{"formula": "Ca2MgZnBi4", "sg": "I-4m2", "case": "neutral Ca vacancy, 32-atom cell, from the pure elements", "xc": "r2SCAN", "energy of formation [eV]": 2.65}
{"formula": "U2Ir2Sn", "sg": "P4/mbm", "case": "neutral Sn vacancy, 30-atom cell, from the pure elements", "xc": "r2SCAN", "remark": "doubtful", "energy of formation [eV]": 2.40}
{"formula": "NbPt6Sn", "sg": "P4/mmm", "case": "H_i (q = 0) center, 32-atom cell, from the pure elements", "xc": "r2SCAN", "energy of formation [eV]": 1.04}
{"formula": "ZnSe", "sg": "R3m", "case": "neutral Zn vacancy (site 2 of 4), 32-atom cell, Se-rich", "xc": "PBEsol", "energy of formation [eV]": 1.80}
{"formula": "Zr4NbZn5", "sg": "P4/mmm", "case": "Va_Zn (q = 0) center (site 2 of 3), 40-atom cell, from the pure elements", "xc": "r2SCAN", "energy of formation [eV]": 1.55}
{"formula": "ZrTi2N3", "sg": "P-3m1", "case": "Va_Ti (q = 0) center (site 3 of 3), 48-atom cell, from the pure elements", "xc": "PBEsol", "energy of formation [eV]": 4.12}
{"formula": "strontium scandate", "sg": "Fd-3m", "case": "Va_Sc (q = 0) center, 56-atom cell, from the pure elements", "xc": "PBEsol", "energy of formation [eV]": 13.26}
{"formula": "ScAu4Zn3", "sg": "P4/mmm", "case": "Va_Zn (q = 0) center (site 3 of 3), 32-atom cell, from the pure elements", "xc": "PBEsol", "energy of formation [eV]": 0.72}
{"formula": "Yb4Rh7Ge6", "sg": "Im-3m", "case": "Va_Rh (q = 0) center (4-fold site), 34-atom cell, from the pure elements", "xc": "SevenNet-0 (machine-learned potential)", "energy of formation [eV]": 1.76}
{"formula": "Ca2Pt2Ge", "sg": "Fdd2", "case": "Va_Ge (q = 0) center, 30-atom cell, from the pure elements", "xc": "r2SCAN", "energy of formation [eV]": 2.28}
{"formula": "MgSc3N", "sg": "P1", "case": "Va_Sc (q = 0) center (site 3 of 6), 30-atom cell, from the pure elements", "xc": "HSE06", "remark": "doubtful: it includes the strain energy of another functional's geometry", "energy of formation [eV]": 1.60}
{"formula": "ordered Hf0.5Ti0.5IrCoZn", "sg": "P-4m2", "case": "Va_Zn (q = 0) center (site 1 of 2), 32-atom cell, from the pure elements", "xc": "PBEsol", "energy of formation [eV]": 2.96}